We ran LDA (VWN) on Zr2CN (R-3m) (remark: doubtful: it includes the strain energy of another functional's geometry) and found that its energy relative to the Fmmm structure is 2.26 meV/atom.